## MgGeSb2O8 (space group No. 12)
DFT-r2SCAN results
V/N: 12.4 Å³ per atom